Calculated properties

[PBEsol] zinc blende Al0.75Sc0.25N with Mg on 8.33% of the cation sites and Ti on 8.33% of the cation sites, stress-free, one quasi-random Al28Sc12Ti4Mg4N48 cell (remark: the same calculation in HSE06 missed its lab check): computed band-gap energy (counting any defect levels) = 2.05 eV
[PBEsol] W in Im-3m, cubic, ordered alloy with Ag substituting for 1 of 16 W atoms, neutral W15Ag supercell, space group Pm-3m, uniaxial tension along [100], transverse stresses relaxed: true tensile stress at 1% strain = 3.41 GPa, true tensile stress at 2.5% strain = 8.04 GPa, true tensile stress at 5% strain = 14.6 GPa, true tensile stress at 7.5% strain = 19.2 GPa, true tensile stress at 10% strain = 21.4 GPa, true tensile stress at 12.5% strain = 21.6 GPa
[HSE06 ΔSCF] Hf0.5Zr0.5O2/SiO2 (IL)/Si(001), O atom (bonded to 1 Zr at 2.07 Å and 2 Hf at 2.17 to 2.19 Å; 4.1 Å from the defect's centre; 4.3 Å into the amorphous Hf0.5Zr0.5O2 from the SiO2/Hf0.5Zr0.5O2 interface nearest the channel's upper face) at interstitial H (charge -1; 4.7 Å into the amorphous Hf0.5Zr0.5O2 from the SiO2/Hf0.5Zr0.5O2 interface nearest the channel's lower face) in a stack (remark: atoms' shifts narrowly missed their lab check; one small model of the interface; includes this model's interface dipole): O 1s binding energy shift with respect to the average peak position within the amorphous SiO2 on top of the channel without the defect = -1.88 eV
[r²SCAN] zinc-blende GaAs in F-43m, B on Ga's site next to Sn on Ga's site, charge +1, Cs symmetry, atom: the defect's B, with 4 As as neighbours: Einstein frequency along the stiffest axis (all other atoms fixed) = 486 1/cm, ν̃_E (intermediate-stiffness axis, all other atoms fixed) = 483 1/cm, Einstein wavenumber along the softest principal axis (all other atoms fixed) = 471 1/cm
[r2SCAN+rVV10 on r2SCAN geometries] a-Si3N4 with F and NH after structural rearrangement, one impact of a neutral 25 eV Ne atom, perpendicular incidence, target point 0.1 Å from the highest Si, line 0.69 Å from F lying 0.6 Å above the top and 0.10 Å from Si lying 0.8 Å below the top, substrate at 0 K (remark: not checked against measurements; one trajectory, not a mean; a learned potential made the glass): E_final − E_initial (relaxed slab + outgoing species at rest vs. untouched slab + free projectile) = 4.13 eV
[binary-encounter-Bethe (BEB) theory on G0W0 levels//ωB97X-D3(BJ)] gaseous GeCl2I2, name: dichlorodiiodogermane (remark: not checked against measurements): k_ion (Maxwellian electrons, k_BT = 2 eV) = 6.8e-16 m³/s, k_ion (Maxwellian electrons, k_BT = 3 eV) = 5.6e-15 m³/s, k_ion (Maxwellian electrons, k_BT = 5 eV) = 3.5e-14 m³/s, k_ion (Maxwellian electrons, k_BT = 10 eV) = 1.7e-13 m³/s
[r2SCAN ΔSCF on r2SCAN+rVV10 geometries] bare AlN(10-10), Cl atom (bonded to Si; one of 4 alike) of intact adsorbed Si2Cl6, coverage 1.08 per nm² (remark: its lab check passed, but had no case like this; at best metastable, as a reacted form is lower): Cl 2p3/2 binding energy (referenced to the vacuum level of the adsorbate-free surface, calibrated to one measured line) = 205.93 eV
[r2SCAN+rVV10] Mn_3 supported on non-terminated Si(100) with a p(2×2) buckled-dimer structure, lowest-lying isomer found, unreacted with the support (remark: this method missed its lab check; may include a change of the surface itself; an atom lies within the surface; includes a change of depth between the clusters; the intact adatom is only metastable; the flat form isn't level): E_(N−1) + E_1 − E_N (adsorbed clusters and isolated adatom) = 0.20 eV
[HSE06 on r2SCAN geometries] amorphous multicomponent oxide with In, Ga and Zn cations in a mole ratio of 1:2:1, O atom (bonded to 2 Ga and 1 Zn; 3.90 Å from the defect) at an O vacancy (charge 0; the missing O was bonded to 2 In, 1 Ga and 1 Zn; nearest metals Zn at 1.7 Å, In at 2.1 Å, In at 2.1 Å, Ga at 2.5 Å and In at 3.3 Å) (remark: such values missed their lab check; a learned potential made the glass): ¹⁷O quadrupolar coupling constant C_Q = 5.24 MHz
[r2SCAN+rVV10//rev-vdW-DF2] decomposition of surface-bound SiH4 to surface-bound SiH3 and H on Ru(10-15) with 5.9 coadsorbed Si atoms per nm², 1.35 nm² surface supercell (remark: the same calculation in rev-vdW-DF2 missed its lab check on clean surfaces' barriers; it may split as it lands; no saddle was found on the path): energy barrier of the proposed pathway from the adsorbed reactant = 0.00 eV
[ωB97M-V/C-PCM//B3LYP-D4] the aqueous cleavage of the Si-O bond of Si(OH)3-OC2H5 (a cluster model of deposited SiO2) by water (helped by H3PO4), 3 further explicit waters, etchant at 1 mol/L, associative path (remark: this method missed its lab check): free energy of activation ΔG_act (25 °C, max. rise from reactants or any prior minimum) = 71.3 kJ mol⁻¹, common logarithm of the transition-state theory (TST) rate per bond per second in 1 molar etchant at 25 °C = 0.3
[TASK] tungsten vacancy near the interface of amorphous HfO2 on monolayer WSe2, in monolayer WSe2, 3.2 Å from interface 1, coordinated by 6 Se (remark: one site in one model; the carrier is trapped on other atoms nearby; not converged with the cell's size; a broken-symmetry spin state; the same calculation in HSE06 missed its lab check): Fermi level at the -2/-4 charge-state crossover, relative to the monolayer WSe2 VBM = 1.07 eV
[r²SCAN] Ti_Co at the Si-terminated CoSi2(111)/N-terminated WC-type TaN(0001) coincidence interface, one solute per 0.86 nm² of interface, lattice-matched at 7:12 surface cells with a 10.9° twist, mismatch strain of -2.2% and -2.2% taken up by TaN (remark: not checked against measurements; an idealized interface, with no sites tried inside the TaN; a lower structure may exist; the clean interface may be only metastable; the conductor would break within itself first; the fracture surfaces are metastable): free-surface segregation energy from its most stable form, off the lattice sites beside an empty Co site, in bulk CoSi2 (negative if bound) (solute on the CoSi2 fracture surface) = -0.39 eV
[dielectric-dependent range-separated hybrid r2SCAN] an adatom of Au on free-standing monolayer MoSi2N4: favoured charge state q for E_F in the middle of the gap = 0.00 e, highest stable charge state = 1 e, most negative stable charge state = -1 e
[rev-vdW-DF2] dissociation of SiH3CH3* into CH3* and SiH3* on the Si-terminated CoSi2(111) slab precovered by CO at 3.6 per nm², 1.12 nm² surface supercell (remark: this method missed its lab check on clean surfaces' barriers): E_TS − E_IS, with the adsorbed reactant as initial state = 1.67 eV, E_a of the reverse step, with the products adsorbed apart as the reference = 2.15 eV, E_TS relative to the gas-phase reactant = 1.31 eV, change in transition-state energy from the clean surface, with both energies relative to the gas = -0.12 eV
[r²SCAN] monoclinic HfO2, hafnium-site strontium next to lithium at an interstitial site, ground-state structure at each charge state q (remark: not checked against measurements): lowest of the three principal elastic dipole components, charge -1, Fermi level pinned to the VBM (positive = lattice dilation) = 15.5 eV, intermediate principal value of the force dipole tensor (elastic dipole, positive for dilation of the crystal) in the -1 charge state, E_F at the valence band top = 18.3 eV, largest eigenvalue of the defect force-dipole tensor at charge -1, with the Fermi level at the valence band edge (positive when the defect expands the lattice) = 29.8 eV
[rev-vdW-DF2] bare Mo(110) surface, band of the rock of CH3 bonded to three Mo (mixed with the symmetric Mo-C stretch of CH3 bonded to three Mo; the lower in wavenumber of 2 such; one mode per cell) at the reacting site after the step GaMe3 → GaMe2* + Me*, 1.1 nm² supercell (remark: such values missed their lab check in r2SCAN+rVV10; the product may have lower forms): harmonic frequency = 346 1/cm
[rev-vdW-DF2] unfunctionalized GaN(10-10), ordered monolayer of the carboxylic acid C12H24O3 (R-COOH → RCOO* + H*, R = 11-hydroxyundecyl, H* on a surface anion), 2-molecule cell, 2.43 molecules/nm²: gauche defect count of the molecular tails = 0 per cell, average number of bonds anchoring the adsorbate to the surface = 2 per molecule, mean d(O_mol–Ga_surf) = 1.99 angstrom
[HSE06//r2SCAN+rVV10] rearranged form of fluorinated α-Al2O3(1-102), with terminal F and bridging F, after replacing 0.8 O per nm² by 2 F each, reaction O(surface) + F2(g) → 2 F(surface) + 1/2 O2(g), surface unit cell of 1.22 nm² (remark: not checked against measurements; a rebuilt layer, which a real surface needn't reach): ΔE_r averaged over coverage from 0 to this value = -4.39 eV
[transition-state theory on r2SCAN+rVV10] Ge(001) surface with a 2×1 surface unit cell and Cl termination, reaction PH3(g) + Cl* → PH2* + HCl(g) (exchange with a surface group; the two bonds swap partners) at a surface Ge atom, surface cell area 2.56 nm² (remark: not checked against measurements): log10 of the reaction rate per free site in s⁻¹ from the gas at 1 Torr and 300 °C = -0.8, log10 of the reaction rate per free site in s⁻¹ from the gas at 1 Torr and 400 °C = -0.3, log10 of the reaction rate per free site in s⁻¹ from the gas at 1 Torr and 500 °C = 0.1
[PBEsol ΔSCF on r2SCAN+rVV10 geometries] dimerized (100) face of Si0.5Ge0.5, each dimer carrying OH on its silicon atom and H on its germanium atom, with the OH groups zigzagging from side to side along the row, W atom (in F5W; bonded to 5 F, and to O of the surface) of the adsorbed product of the step O-H* + WF6 → O-WF5* + HF, adsorption density 0.82 nm⁻² (remark: not checked against measurements; one random arrangement of the alloy; the product may have lower forms; less sure, as electrons probably drifted into a level that the hole pulls down; less sure for a transition metal in a compound): W 4f7/2 chemical shift referenced to the tungsten atom bonded to 6 F in the free WF6 molecule = -5.54 eV
[r2SCAN+rVV10] α-cristobalite SiO2(101) with a single-silanol density of 4.9 nm⁻², band of the O-H stretch of weakly hydrogen-bonded OH bonded to Si (the lower in wavenumber of 2 such; 2 modes per cell) at the reacting site before the step O-H* + SiPh(OMe)3 → O-SiPh(OMe)2* + MeOH, 1.6 nm² supercell (remark: not checked against measurements): IR intensity per cell with the field normal to the surface = 37 km/mol
[LAK on r2SCAN geometries] amorphous indium-gallium oxide (2:1 In:Ga), O atom (bonded to 2 In and 1 Ga; 3.08 Å from the defect) at an O vacancy (charge 0; the missing O was bonded to 2 In and 1 Ga; nearest metals Ga at 1.5 Å, In at 1.9 Å, In at 2.4 Å, In at 3.2 Å and Ga at 3.3 Å) (remark: such values missed their lab check; a learned potential made the glass): ¹⁷O quadrupolar coupling constant C_Q = 3.48 MHz
[LAK on r2SCAN geometries] amorphous gallium-zinc oxide (2:1 Ga:Zn), O atom (bonded to 2 Ga and 2 Zn; 2.67 Å from the defect) at interstitial H (charge -1; as H on metal; nearest metals Ga at 1.6 Å, Zn at 1.9 Å, Ga at 3.0 Å, Ga at 3.3 Å and Ga at 3.6 Å) (remark: such values missed their lab check; a learned potential made the glass; usually not the lowest form at this charge; includes a lasting rearrangement of the glass): ¹⁷O quadrupolar coupling constant C_Q = 3.65 MHz
[HSE06+D3(BJ)] O vacancy near the interface of amorphous Al2O3 on one-layer WSe2, d = 4.9 Å from interface 2 into a-Al2O3, local coordination 3 × Al (remark: one site in one model): net spin moment, q = +2 = 0.00 μB, d(Al–Al), shortest across the vacancy in the +2 charge state = 3.92 angstrom
[HSE06-D3(BJ)//r2SCAN+rVV10] sixfold-coordinated site on ScF3(100), reaction Sc* + 3 F* + NH3(g) → Sc vacancy + ScF3(NH3)(g) at a top Sc atom (originally bonded to 6 F), surface unit cell of 1.62 nm² (remark: not checked against measurements; includes a rearrangement of the surface; the vacancy's form may be peculiar to r2SCAN+rVV10): overall reaction energy, normalised to the number of atoms removed = 3.60 eV
[RPBE] single W adatom on the W/Cu(111) surface alloy with 25% W in the top layer (remark: the same calculation in r2SCAN+rVV10 missed its lab check on metal adatoms; the adatom is metastable, as it's lower once it enters or rearranges the surface; the adatom is partly embedded, or the surface buckles under it; the added element's arrangement is assumed): atomic adsorption energy with respect to the isolated atom (negative means binding) = -5.121 eV
[PBEsol ΔSCF on HSE06 geometries] bilayer of a-Al2O3 on top of a-In3GaZn2O8, Al atom (bonded to 3 O at 1.71 to 1.78 Å and 1 N at 1.89 Å; bonded to the added N; 0.5 Å into the amorphous Al2O3 from the interface) at an O vacancy with added N (charge +1; 0.1 Å into the amorphous In3GaZn2O8 from the interface) in a stack (remark: atoms' shifts narrowly missed their lab check; one small model of the interface; the frozen core made Al's shifts 12% off in test molecules): E_B(Al 2p, with defect) − E_B(Al 2p, same atom without defect) = 0.53 eV, initial-state component of the Al 2p CLS vs. the same atom in the defect-free cell = 0.63 eV, final-state relaxation contribution to the Al 2p BE shift vs. the same atom with no defect = -0.10 eV
[LAK on r2SCAN geometries] GaN:As (P6₃mc) with [As] = 6.1×10²⁰ cm⁻³ (1.39% of N sites), neutral dopants on a regular lattice, r2SCAN cell of the dopant-free crystal, SOC off (remark: not checked against measurements): computed average position of the impurity-derived gap band with respect to the valence band top = 0.12 eV, computed low-energy edge of the impurity band in the forbidden gap, measured from the VB top = 0.03 eV, computed in-gap impurity band maximum above the valence band edge = 0.23 eV, in-gap impurity band (IB) occupancy = 100 %, weight of the in-gap impurity states on the As site = 20 %, fraction of the in-gap impurity band localized on the nearest neighbors of As = 14 %
[r²SCAN] amorphous indium-gallium oxide (1:2 In:Ga), In atom (bonded to 5 O; 3.53 Å from the defect) at interstitial H (charge -1; as H on metal; nearest metals In at 1.9 Å, In at 2.0 Å, Ga at 3.2 Å, Ga at 3.2 Å and In at 3.5 Å) (remark: not checked against measurements; a learned potential made the glass; usually not the lowest form at this charge; includes a lasting rearrangement of the glass; without the cell's charged background, about 0.2 eV higher per unit of positive charge; with the core hole its sign may differ): initial-state indium 1s core-electron binding energy minus its mean value in the film without defects = -0.08 eV, initial-state In 1s core-level shift (CLS) from the same atom's binding energy in the pristine structure = 0.14 eV
[HSE06 on r2SCAN geometries] GaN (P63mc) at a doping level of 2.7×10²¹ cm⁻³ (6.25% substitution of N by As), neutral dopants on a regular lattice, r2SCAN cell of the dopant-free crystal, SOC off (remark: not checked against measurements; the valence band edge is ill-defined): computed band centre of the As p gap band above the VBM = 0.10 eV, computed low-energy edge of the As p gap level, E − E_V = -0.02 eV, computed top of the As p impurity level in the band gap, relative to the valence band maximum = 0.19 eV, occupancy of the As p level in the band gap = 100 %, projected weight on As of the As p-orbital gap state = 29 %
[TASK on r2SCAN geometries] Y-doped InP (F-43m, 6.1×10²⁰ cm⁻³, 3.12% of In sites substituted), neutral dopants in a periodic supercell, lattice constants fixed at the undoped r2SCAN+rVV10 values, without SOC (remark: the same calculation in HSE06 missed its lab check): computed change in E_g with doping (host-like valence edge to host-like conduction edge) = 0.108 eV